Calculated properties

DFT-PBE run on ferberite (ferrous tungstate), +0.8% [001] uniaxial strain finished: magnetization M = 0.67 μB per atom
PBE+U run on trigonal CuZnCrF6 (P-31c) finished: magnetization M = 0.33 μB per atom
DFT-r2SCAN run on InMnO2 (Pna21) finished: magnetization M = 0.00 μB per atom
DFT-PBE run on tetragonal IrRuCo2 (P4/mmm), lattice parameters set to TaRuCo2 values finished: magnetization M = 0.54 μB per atom
DFT (LDA) run on orthorhombic MoGeO4 (Cmmm) finished: magnetization M = 0.00 μB per atom
DFT-PBEsol run on hexagonal RhCo (P-6m2) finished: magnetization M = 0.95 μB per atom
DFT-PBE run on hexagonal TiCo6Ge6 (P6/mmm) finished: magnetization M = 0.00 μB per atom
DFT-PBE run on V3MnCP2 (P-62m) finished: magnetization M = 0.22 μB per atom
RPBE run on cubic Sc3TiN4 (Pm-3m), lattice parameters set to YSc3N4 values finished: magnetization M = 0.00 μB per atom
DFT-r2SCAN run on rock-salt chromium(III) nitride (Fm-3m) (remark: not the ground state) finished: magnetization M = 1.47 μB per atom
DFT-PBEsol run on hexagonal MnFeAs (P-62m) finished: magnetization M = 1.40 μB per atom
PBE+U run on monoclinic Na3AgNiO3 (Cc) finished: magnetization M = 0.25 μB per atom